formula, space group, case, theory, remark, result, experiment
Ru₃O₈, #14, -, r2SCAN+U, -, max. atomic moment 1.23 μ_B; volume magnetization μ0M 0.00 T; magnitude of the spin polarization at the Fermi level 0.00 %, -
Fe6SeO12, R-3, -, r2SCAN, -, modulus of rigidity 75 GPa; modulus of elasticity in tension 200 GPa, -
MoMn4Fe3, R-3m, -, r2SCAN, -, net magnetic moment μ 0.00 μB/atom, -
Ti₂Mn, #139, -, r2SCAN, -, max. atomic moment 0.62 μ_B; volume magnetization μ0M 0.30 T; magnitude of the spin polarization at the Fermi level 57 %; energetic preference for ferromagnetism over the lowest-lying alternative ordering -27 meV per magnetic atom, -
G-phase MnAl₁₂ (110), -, -, r2SCAN, -, surface energy 1.28 J m⁻², -
CsAuBr3, I4/mcm, -, r2SCAN+rVV10, -, calculated bandgap energy 0.00 eV, "CsAuBr3 (distorted perovskite, I4/mmm): optical gap 1.6 eV (optical reflectivity)"
ZrCo2Ag, P-1, -, r2SCAN, -, E_form -0.12 eV/atom, -
Cd3IrO6, P2/c, -, r2SCAN, -, E_form -1.02 eV/atom, -
titanium(IV) carbonate, #14, -, r2SCAN+rVV10, -, E_form -2.01 eV/atom, -
Co₃Ni, #221, -, r2SCAN, -, net magnetic moment μ 1.57 μB/atom, -
NiZrWN₄, #62, -, r2SCAN, -, net magnetic moment μ 0.00 μB/atom, -
ordered Ba₀.₅Ca₀.₅S, #164, -, r2SCAN, -, average volume per atom 27.9 Å³ per atom, -
Nb2Mn, I4/mmm, "(102) surface, no spin", r2SCAN, -, work function 3.83 eV, -
Ti₃BO (111), #62, -, PBEsol, -, surface energy 2.67 J m⁻², -
BiCu4O4, I4/mmm, -, r2SCAN+rVV10, -, crystal density 8.15 g/cc; decomposition energy ΔEd (compound minus competing phases) 79 meV/atom; cohesive energy Ec 4.14 eV/atom; Fermi-level density of states 0.16 per eV per atom, -
CrWF₇, #4, -, r2SCAN+U+rVV10, -, E_form -2.81 eV/atom, -
CaVO2, R-3m, -, r2SCAN+U, -, incompressibility 148 GPa, -
vanadium(II) phosphate, #64, -, r2SCAN+U, -, crystal density 4.26 g/cc; decomposition energy ΔEd (compound minus competing phases) 18 meV/atom, -
spinel zinc aluminum sulfide, -, -, the RPA on formation and cohesion (on r2SCAN's orbitals), -, ΔEf^RPA -1.30 eV/atom; cohesive energy in the random-phase approximation 3.95 eV/atom, -
NiP₂Se₇, #2, -, r2SCAN+rVV10, -, calculated bandgap energy 0.13 eV, -
HfTiSe3, R-3, -, r2SCAN+rVV10, -, E_form -1.44 eV/atom, -
Ru₂O₅, #15, -, r2SCAN, -, incompressibility 170 GPa, -
La₃O₄, #194, -, r2SCAN, -, net magnetic moment μ 0.00 μB/atom, -
Ti₃Fe₃Ir₃Ga₂Ge, #44, -, r2SCAN, -, E_form -0.57 eV/atom, -
Mn₅Co₂Al, #31, -, r2SCAN, -, incompressibility 106 GPa, -
NaMn₆O₈(PO₄), #142, -, HSE06, -, max. atomic moment 3.39 μ_B; volume magnetization μ0M 1.35 T; energetic preference for ferromagnetism over the lowest-lying alternative ordering 13 meV per magnetic atom, -
Ag₂OF₂, #119, -, r2SCAN, -, crystal density 6.26 g/cc; decomposition energy ΔEd (compound minus competing phases) 175 meV/atom; cohesive energy Ec 2.83 eV/atom, -
PbYF7, P21, -, r2SCAN, -, mean Li half-cell voltage on discharge to 1.5 V 3.76 V; capacity for lithium uptake on discharge to 1.5 V 250 mAh/g; volumetric change when discharged against lithium to a 1.5 V cut-off 7 %, -
BeMnF₆, #44, -, r2SCAN+U, the crystal is unstable, energy cost of F₂ loss 1.90 eV per molecule, -
MgFe₃AlZrO₉, #158, -, r2SCAN, -, crystal density 4.73 g/cc; decomposition energy ΔEd (compound minus competing phases) 114 meV/atom; cohesive energy Ec 5.81 eV/atom, -
rock-salt ThGe, -, -, "r2SCAN+rVV10, for its lowest face", -, E_surf 1.11 J m⁻²; work function 3.96 eV, -
CsEuYF7, Cm, (10-1) surface, r2SCAN+rVV10, -, surface energy 0.53 J m⁻², -